Simulation summary

When the reaction RuCp2* + O* → Ru(cyclo[CCHCHCHCH])(Cp)* + OH* on Ru(10-15) is calculated with harmonic transition-state theory on RPBE//rev-vdW-DF2, the log10 of the backward rate constant in s⁻¹ (300 °C, per site at unit coverages) is -5.0.
We ran r2SCAN+rVV10 on TaCl5 adsorbed on fluorinated monoclinic HfO2(001), with 7.6 bridging F per nm² (coverage 0.95 per nm², intact) (remark: one of several forms of this termination; the surface is metastable, as it has a lower form) and found that its net Bader charge on the adsorbate is -0.05 e and its vacuum level shift on adsorption is 0.31 eV.
We ran DFT (r2SCAN) on N on C's site next to interstitial H in C [Fd-3m] (charge 0, C3v symmetry, atom: the defect's H, with 1 C and 1 N as neighbours) and found that its bond angle C-H-N is 179 degrees.
We ran harmonic transition-state theory on optB88-vdW//rev-vdW-DF2 on H transfer from N₂H₄* to Me-amd* to form HMe-amd* and NH₂NH* on Rh(111) (HMe-amd: N,N'-dimethylacetamidine, Me-amd: N,N'-dimethylacetamidinate) (remark: the same calculation in rev-vdW-DF2 missed its lab check on barriers) and found that its log10 of the forward rate constant in s⁻¹ (200 °C, per site at unit coverages) is 6.4, its log10 of the forward rate constant in s⁻¹ (300 °C, per site at unit coverages) is 7.1, its log10 of the forward rate constant in s⁻¹ (400 °C, per site at unit coverages) is 7.6 and its log10 of the backward rate constant in s⁻¹ (300 °C, per site at unit coverages) is 7.0.
We ran PBEsol (partly with r2SCAN force constants) + T-matrix and Boltzmann transport on Cd on Ga's site in zinc-blende GaAs [F-43m] (charge -1, no free-carrier scattering, 1e20 defects/cm³) (remark: the same calculation in r2SCAN missed its lab check on dopants that give free carriers) and found that its lattice thermal conductivity at 300 K (with only the defect's mass change) is 31.3 W/(m K).
When GeH₄ on 1 ML H-capped Si(110) (one H atop each top Si) (intact molecule, surface coverage 0.80 nm^-2) is calculated with r2SCAN+rVV10, the net Bader charge on the adsorbate is 0.00 e and the vacuum level shift on adsorption is -0.01 eV.
We ran hybrid DFT (HSE06) on a threefold-coordinated Si atom with one dangling bond and three N neighbours, near the interface between Si₃N₄ and the polar faces of GaN (5.1 Å into the amorphous Si3N4 from interface 2, the N face, (000-1), of GaN against Si3N4, total charge 0, reaction: Si• + H2 → Si-H + H) (remark: one path at one site in one model; not checked against measurements) and found that its energy of the initial state relative to the neutral dangling bond alone and H2 in the gas is 0.41 eV, its energy of the transition state relative to the neutral dangling bond alone and H2 in the gas is 0.86 eV, its energy of the final state relative to the neutral dangling bond alone and H2 in the gas is 0.72 eV and its reaction energy from separated reactants to separated products is 0.53 eV.
When a Ga atom (bonded to 5 O; 3.44 Å from the defect) at an O vacancy (charge +2; the missing O was bonded to 1 In and 2 Ga; nearest metals Ga at 2.1 Å, In at 2.3 Å, Ga at 2.8 Å, In at 3.4 Å and Ga at 3.4 Å) in amorphous In-Ga oxide (In:Ga = 3:1) is calculated with LAK on r2SCAN geometries (remark: such values missed their lab check; a learned potential made the glass; includes a lasting rearrangement of the glass), the quadrupole coupling C_Q of ⁷¹Ga is 14.8 MHz.
When an In atom (bonded to 5 O; 3.35 Å from the defect) at interstitial H (charge -1; as a hydroxyl; nearest metals Ga at 2.4 Å, Zn at 2.7 Å, In at 2.7 Å, Ga at 2.9 Å and Ga at 3.0 Å) in amorphous InGaZnO4 is calculated with DFT (r2SCAN) (remark: not checked against measurements; a learned potential made the glass; metals trap two of the electrons, and in HSE06 such forms are almost never as stable as charge +1; includes a lasting rearrangement of the glass; without the cell's charged background, about 0.2 eV higher per unit of positive charge; with the core hole its sign may differ), the initial-state In 1s binding-energy shift (relative to its element's mean in the defect-free film) is -0.03 eV and the initial-state In 1s binding-energy shift (relative to the same atom without the defect) is -0.30 eV.
When the loss of one H atom from adsorbed CH₂CC to the W(110) surface, leaving CHCC* and H* is calculated with r2SCAN+rVV10//rev-vdW-DF2 (remark: the same calculation in rev-vdW-DF2 missed its lab check), the activation barrier from the adsorbed reactant is 0.72 eV.
When a Zn atom (bonded to 4 O at 1.93 to 2.05 Å) (the lower in coupling of 2 such) in amorphous oxide with a metal composition of In:Ga:Zn = 1:1:2 (undefected host, quenched structure no. 5) is calculated with r2SCAN with semicore states (remark: such values missed their lab check; a learned potential made the glass), the quadrupole coupling C_Q of ⁶⁷Zn is -14.9 MHz.
We ran transition-state theory with Eckart tunneling on ωB97M-V//ωB97X-D3(BJ) on the gas-phase oxidative addition Mo(CH2CHCH2)Cp(CO) + SiH2Cl2 → Mo(CH2CHCH2)(SiH2Cl)CpCl(CO) (remark: this method missed its lab check on rates; part of the path wasn't followed, so the barrier may be higher; overstated, as the saddle lies below the reactants; may be far slower at low pressure) and found that its log10 of the reaction probability per collision (100 °C, high-pressure limit) is -3.7, its log10 of the reaction probability per collision (200 °C, high-pressure limit) is -4.4, its log10 of the reaction probability per collision (300 °C, high-pressure limit) is -4.8 and its log10 of the reaction probability per collision (400 °C, high-pressure limit) is -5.1.
When the loss of one H atom from adsorbed NH₂NH to the Mo(111) surface, leaving NH₂N* and H* is calculated with harmonic transition-state theory on r2SCAN+rVV10//rev-vdW-DF2 (remark: the same calculation in rev-vdW-DF2 missed its lab check on barriers), the log10 of the forward rate constant in s⁻¹ (200 °C) is 3.0, the log10 of the forward rate constant in s⁻¹ (300 °C) is 4.8, the log10 of the forward rate constant in s⁻¹ (400 °C) is 6.1 and the log10 of the backward rate constant in s⁻¹ (300 °C, per site at unit coverages) is 0.6.
When a selenium substitutional on nitrogen in β-Si₃N₄ (on N bonded to 3 Si at 1.74 Å on average, magnetization 0 μB per cell at charge +1 and 1 μB per cell at charge 0, not the lowest-energy form at charge 0) is calculated with DD-r2SCAN + one-dimensional multiphonon theory with HSE06 coupling (remark: one charge is never the lowest (negative U); from an extrapolated curve; near or past the s-wave limit, so it only shows fast capture; such values missed their lab check badly, and real capture can be far faster), the direct multiphonon capture cross-section at 300 K (electron capture at charge +1) is 9.1e-13 cm².
When an O atom (bonded to 4 Zn; 3.04 Å from the defect) at an O vacancy holding one H (charge +1; as H on metal; the missing O was bonded to 1 In and 3 Zn; nearest metals Zn at 1.6 Å, Zn at 2.3 Å, In at 2.3 Å, Zn at 2.9 Å and Zn at 3.6 Å) in In-Zn-O in the amorphous phase (In:Zn at. ratio 1:2) is calculated with LAK on r2SCAN geometries (remark: such values missed their lab check; a learned potential made the glass; includes a lasting rearrangement of the glass), the quadrupole coupling C_Q of ¹⁷O is 2.30 MHz.
We ran r2SCAN ΔSCF on r2SCAN+rVV10 geometries on a surface O atom (bonded to 2 Al, and to Al of the adsorbate; accepting an H bond from O; 0.1 Å below the adsorbate-free surface's top heavy atom) beside the adsorbed product of the step O-AlMe(OiPr)* + H2O → O-Al(OH)(OiPr)* + CH4 (earlier: AlMe2(OiPr) monomer binds at O-H and loses Me as CH4) on hydroxylated α-Al₂O₃(0001) surface with 15.3 bridging OH groups per nm² (surface coverage 0.73 nm⁻²) (remark: its lab check passed, but had no case like this; the product may have lower forms) and found that its core-level O 1s binding energy (from the vacuum level of the adsorbate-free surface, calibrated to one measured line) is 533.87 eV, its core-level O 1s binding-energy shift (relative to the substrate's own line) is -0.37 eV, its initial-state part of the O 1s shift (relative to the substrate's own line) is -0.73 eV and its final-state (screening) part of the O 1s shift (relative to the substrate's own line) is 0.36 eV.
We ran DFT (r2SCAN) on the metal with the most spin at an O vacancy holding one H (charge 0; with one electron trapped on metals) in Ga-Zn-O in the amorphous phase (Ga:Zn at. ratio 2:1) (remark: not checked against measurements; a learned potential made the glass; this method's Ga and In couplings were 30 to 70% too small in two measured radicals; the isotropic part lacks core polarization; such forms are almost never the stable ones; some sites may ionize in a larger cell) and found that its isotropic ⁶⁹Ga hyperfine coupling (mean over 13 sites where that is Ga) is 2181 MHz, its isotropic ⁶⁹Ga hyperfine coupling (lowest of 13 sites where that is Ga) is 1029 MHz, its isotropic ⁶⁹Ga hyperfine coupling (highest of 13 sites where that is Ga) is 3691 MHz and its scatter (1σ) of the isotropic ⁶⁹Ga hyperfine coupling (over 13 sites where that is Ga) is 918 MHz.
When a substitutional indium dopant in fcc Ni is calculated with RPBE (remark: this method missed its lab check), the isotropic principal value of the elastic dipole (positive if it expands the crystal) is 10.4 eV.
We ran transition-state theory on r2SCAN+rVV10 (no better than guessing on published processes) on the initial uptake of Mo(C6H6)2 with no inhibitor on clean Mo(110) vs. amorphous Ta₂O₅ with 4.7 OH/nm² (precursor pressure of 10 Pa) (remark: this method missed its lab check on sticking probabilities; first steps on ideal surfaces, not a film's selectivity; one patch of a glass that a learned potential made; the limits are for a further step that takes 1 s or no time; the slab has a lower form; this approach missed its lab check on selectivity; uptake on Mo(110) may be too high; uptake on Ta2O5 may be too low) and found that its lower limit of log10 of the uptake rate on Mo(110) over that on Ta2O5 (150 °C) is 0.0, its lower limit of log10 of the uptake rate on Mo(110) over that on Ta2O5 (250 °C) is 5.6, its lower limit of log10 of the uptake rate on Mo(110) over that on Ta2O5 (350 °C) is 5.5, its upper limit of log10 of the uptake rate on Mo(110) over that on Ta2O5 (150 °C) is 5.8, its upper limit of log10 of the uptake rate on Mo(110) over that on Ta2O5 (250 °C) is 7.6 and its upper limit of log10 of the uptake rate on Mo(110) over that on Ta2O5 (350 °C) is 9.3.
We ran hybrid DFT (HSE06) on a single N-for-O substitution in an amorphous oxide with cation composition In:Ga:Zn = 2:2:1 (O site with In nearest neighbors at 2.10, 2.11, 2.16 and 2.65 Å before doping, E_C − E_F = 0, energies referred to ½N₂ and ½O₂) (remark: a learned potential made the glass; not checked against measurements, and a related check on crystals missed; a single hole may be bound too weakly; one site in one model) and found that its formation energy (charge 0) is 4.70 eV.
We ran RPBE + transition-state theory with r2SCAN vibrations on Ru2Al3 [I4/mmm] (stoichiometric crystal) (remark: the same calculation in r2SCAN missed its lab check on diffusion in compounds; uses lower magnetic states in which it wasn't relaxed; a lower path may exist) and found that its Arrhenius activation energy at 300 °C of the net-transport (not tracer) diffusivity of Ru (in the basal plane) is 4.20 eV, its log10 of the net-transport (not tracer) diffusivity of Ru in cm²/s at 100 °C (in the basal plane) is -57.4, its log10 of the net-transport (not tracer) diffusivity of Ru in cm²/s at 300 °C (in the basal plane) is -37.6 and its log10 of the net-transport (not tracer) diffusivity of Ru in cm²/s at 400 °C (in the basal plane) is -32.1.
We ran hybrid DFT (HSE06) on an interstitial hydrogen atom in alpha-quartz SiO₂ (charge 0, spin 1/2, about C2 symmetry, nucleus: H with 6 O at 2.31 to 2.42 Å and 2 Si at 2.47 Å, part of the defect and with the most spin) (remark: this charge is never the stable one) and found that its isotropic ¹H hyperfine coupling a is 1448 MHz, its axial ¹H hyperfine coupling b (A∥ = a + 2b) is 2.41 MHz, its net spin on the atom (in its Voronoi cell) is 0.831 electrons, its net s spin on the atom (in its PAW sphere) is 0.386 electrons and its net p spin on the atom (in its PAW sphere) is 0.001 electrons.
When splitting of chemisorbed SiH₃F into adsorbed SiH₂F and a hydrogen adatom on Si-terminated Mo₃Si(110) is calculated with r2SCAN+rVV10//rev-vdW-DF2 (remark: the same calculation in rev-vdW-DF2 missed its lab check; no saddle was found on the path; the top lies below the separated reactants or products), the energy of the proposed path's top above the adsorbed reactant is 0.25 eV and the energy of the proposed path's top relative to the gas-phase reactant is -1.47 eV.
We ran PBE0-D3(BJ) on gaseous Al(iPr)Cl2 and found that its dipole moment is 2.22 D, its HOMO energy is -7.92 eV, its computed HOMO-LUMO gap is 6.88 eV, its zero-point energy is 252.8 kJ/mol, its standard entropy at 298 K is 397 J/(mol K) and its harmonic wavenumber of the strongest infrared band is 590 cm-1.
When the reaction In(acac)2* + F* + Hacac(g) → In(acac)3* + HF(g) at a top In atom (originally bonded to 6 F) on InF₃(011̄2) (1.17 nm² surface cell) is calculated with rev-vdW-DF2//r2SCAN+rVV10 (remark: not checked against measurements; a state may be metastable; crowded by its periodic images), the reaction energy of the ligand's uptake is 1.04 eV.
We ran DFT (LDA) on Er-substituted m-phase HfO₂ (P21/c) with an Er cation fraction of 12.5% and a compensating O-vacancy fraction of 3.12% (stress-free, Hf₂₈Er₄O₆₂ SQS supercell, one configuration) (remark: not checked against measurements) and found that its shortest edge of the pseudocubic cell is 5.097 Å, its middle edge of the pseudocubic cell is 5.151 Å and its longest edge of the pseudocubic cell is 5.248 Å.
We ran r2SCAN on r2SCAN+rVV10 geometries on an O atom (bonded to H and C, and to Zr of the surface; donating an H bond to O) of intact adsorbed hexafluoroacetylacetone (enol) on bare (1̄11) surface of monoclinic ZrO₂ (surface coverage 0.75 nm⁻²) (remark: at best metastable, as a reacted form is lower) and found that its Bader charge of O (ground state) is -1.22 e, its Bader charge of O (with the core hole, counting its charge) is -0.78 e and its adsorbate's gain of Bader electrons with the core hole (which overstates the charge transfer) is 0.25.
We ran harmonic transition-state theory on RPBE//rev-vdW-DF2 on the reaction Ta(NH2)I4* → Ta(NH2)I3* + I* on N-terminated ε-TaN(10-11) (remark: the barrier may be far too high, as the path may not begin at the reactant's lowest pose) and found that its log10 of the forward rate constant in s⁻¹ (200 °C) is 5.0, its log10 of the forward rate constant in s⁻¹ (300 °C) is 6.2, its log10 of the forward rate constant in s⁻¹ (400 °C) is 7.1 and its log10 of the backward rate constant in s⁻¹ (300 °C, per site at unit coverages) is -4.0.
When a Zr atom (bonded to 6 O at 1.91 to 2.22 Å; 1.7 Å into the monoclinic ZrO2 from the interface) in a stack of ZrO₂ (monoclinic, (001) orientation) on SiO₂ (amorphous) is calculated with hybrid DFT (HSE06) (remark: one small model of the interface), the intrinsic-atomic-orbital (IAO) charge of Zr (ground state) is 1.56 e.
When the reaction cyclo[CH2CH2CH2CH2CH2CH2]* → cyclo[CH2CH2CH2CH2CH2CH]* + H* on Mo/N-terminated β-Mo2N(001) is calculated with RPBE//rev-vdW-DF2 (remark: the reactant is unbound in this method, so this means little), the activation barrier from the adsorbed reactant is 1.06 eV.
When an In atom (bonded to 6 O; 3.03 Å from the defect) at interstitial H (charge -1; as H on metal; nearest metals Zn at 1.6 Å, Ga at 1.8 Å, In at 3.0 Å, Zn at 3.5 Å and In at 3.5 Å) in amorphous oxide with a metal composition of In:Ga:Zn = 2:1:2 is calculated with DFT (r2SCAN) (remark: not checked against measurements; a learned potential made the glass; usually not the lowest form at this charge; includes a lasting rearrangement of the glass; without the cell's charged background, about 0.2 eV higher per unit of positive charge; with the core hole its sign may differ), the initial-state In 1s binding-energy shift (relative to its element's mean in the defect-free film) is -0.13 eV and the initial-state In 1s binding-energy shift (relative to the same atom without the defect) is 0.07 eV.
We ran DFT (PBEsol) on Pd migration by the vacancy mechanism in fcc Ir [Fm-3m] (path: the lowest for long-range travel, on Ir's site, paired with a vacancy of Ir) (remark: this method missed its lab check) and found that its migration volume (positive if pressure raises the barrier) is 3.3 Å³, its slope of the migration barrier with tensile biaxial strain in the (111) plane (minimum over orientations) is -154 meV/%, its slope of the migration barrier with tensile biaxial strain in the (111) plane (maximum over orientations) is -86 meV/%, its slope of the migration barrier with tensile strain under uniaxial stress along [100] (minimum over orientations) is -192 meV/% and its slope of the migration barrier with tensile strain under uniaxial stress along [100] (maximum over orientations) is 52 meV/%.